hexagonal YPt$_4$Ga in P$\bar{6}$m2, hexagonal | r²SCAN | theoretical density 14.45 g/cm^3 | cohesive energy per atom 5.75 eV/atom | DOS at the Fermi level 0.50 per eV per atom
rhombohedral MnRuH$_2$ in R$\bar{3}$m, rhombohedral | r²SCAN | theoretical density 8.01 g/cm^3 | cohesive energy per atom 3.59 eV/atom | DOS at the Fermi level 0.356 per eV per atom
cubic LaRhTe in F$\bar{4}$3m, cubic | r²SCAN | theoretical density 8.01 g/cm^3 | decomposition energy (negative if stable) 22 meV atom⁻¹ | cohesive energy per atom 5.15 eV/atom
Al(OH)3 in Cc | r²SCAN+rVV10 | theoretical density 2.79 g/cm^3 | decomposition energy (negative if stable) 25 meV atom⁻¹ | cohesive energy per atom 4.66 eV/atom; vs lab value: Al(OH)3 (P21/c): cohesive energy 716.42 kcal/mol, or 4.4381 eV per atom (enthalpy of atomisation at 298.15 K); Al(OH)3 (gibbsite, P21/c): density 2.441 g/cm³ (at STP)
tetragonal Li$_2$AuF$_6$ in P4$_2$/mnm, tetragonal | r²SCAN | theoretical density 5.19 g/cm^3 | cohesive energy per atom 3.34 eV/atom
trigonal iridium disulphide in P$\bar{3}$m1, trigonal, nonmagnetic calculation | r²SCAN+rVV10 | theoretical density 8.26 g/cm^3 | cohesive energy per atom 4.97 eV/atom | DOS at the Fermi level 0.442 per eV per atom; vs lab value: IrS2 (Pnma): density 8.43 g/cm³ (300 K), cohesive energy 4.77 eV per atom
orthorhombic NaTiO$_2$F in Pnma, orthorhombic | r²SCAN | theoretical density 3.65 g/cm^3 | decomposition energy (negative if stable) 126 meV atom⁻¹ | cohesive energy per atom 5.51 eV/atom
CrRh in P63/mmc | r²SCAN | theoretical density 9.37 g/cm^3 | decomposition energy (negative if stable) 85 meV atom⁻¹ | DOS at the Fermi level 0.85 per eV per atom
orthorhombic AlSi$_2$P$_5$ in Pmmn, orthorhombic | r²SCAN | theoretical density 2.46 g/cm^3 | decomposition energy (negative if stable) 91 meV atom⁻¹ | cohesive energy per atom 3.95 eV/atom
full-Heusler Co$_2$FeIn | GGA-PBE | theoretical density 8.97 g/cm^3 | decomposition energy (negative if stable) 118 meV atom⁻¹ | cohesive energy per atom 4.24 eV/atom | DOS at the Fermi level 0.36 per eV per atom
PrScSi in I4/mmm, no spin | GGA-PBE | theoretical density 4.78 g/cm^3 | DOS at the Fermi level 1.59 per eV per atom
monoclinic SrNbF$_7$ in P2$_1$/m, monoclinic | r²SCAN | theoretical density 4.42 g/cm^3 | decomposition energy (negative if stable) -90 meV atom⁻¹ | cohesive energy per atom 5.33 eV/atom
ZnFe2(AsO4)2(OH)2 in P21/c | r²SCAN+U | theoretical density 4.32 g/cm^3 | decomposition energy (negative if stable) -15 meV atom⁻¹
orthorhombic Ba$_2$YInS$_5$ in Cmc2$_1$, orthorhombic | r²SCAN+rVV10 | theoretical density 4.45 g/cm^3 | decomposition energy (negative if stable) 5 meV atom⁻¹ | cohesive energy per atom 5.03 eV/atom
triclinic TaSbIF$_7$ in P$\bar{1}$, triclinic, nonmagnetic calculation | r²SCAN+rVV10 | theoretical density 5.02 g/cm^3 | cohesive energy per atom 4.66 eV/atom
tetragonal MgZr$_2$In$_7$ in P4/m, tetragonal | r²SCAN | theoretical density 7.49 g/cm^3 | decomposition energy (negative if stable) 52 meV atom⁻¹ | cohesive energy per atom 3.23 eV/atom | DOS at the Fermi level 0.40 per eV per atom
RbZn3Sb3 in Pm-3n | r²SCAN+rVV10 | theoretical density 5.21 g/cm^3 | decomposition energy (negative if stable) 63 meV atom⁻¹ | cohesive energy per atom 2.23 eV/atom | DOS at the Fermi level 0.47 per eV per atom
La2OCl4 in P21/m | r²SCAN+rVV10 | theoretical density 4.50 g/cm^3 | decomposition energy (negative if stable) 55 meV atom⁻¹ | cohesive energy per atom 5.49 eV/atom
hexagonal CaThF$_6$ in P$\bar{6}$m2, hexagonal | r²SCAN | theoretical density 6.20 g/cm^3 | cohesive energy per atom 5.95 eV/atom
hexagonal Co(IO$_3$)$_3$ in P6$_3$, hexagonal | r²SCAN+rVV10 | theoretical density 5.54 g/cm^3 | decomposition energy (negative if stable) -19 meV atom⁻¹ | cohesive energy per atom 3.21 eV/atom
tetragonal Na$_2$Cd$_2$O$_3$ in I4$_1$md, tetragonal | r²SCAN+U | theoretical density 4.94 g/cm^3 | decomposition energy (negative if stable) -6 meV atom⁻¹
rhombohedral holmium oxide chloride in R$\bar{3}$m, rhombohedral | r²SCAN+rVV10 | theoretical density 6.39 g/cm^3 | decomposition energy (negative if stable) -116 meV atom⁻¹
orthorhombic RbZnScTe$_3$ in Cmcm, orthorhombic | r²SCAN+rVV10 | theoretical density 5.04 g/cm^3 | decomposition energy (negative if stable) -13 meV atom⁻¹ | cohesive energy per atom 3.55 eV/atom
SrNiTeO6 in R3 | r²SCAN+U | theoretical density 4.85 g/cm^3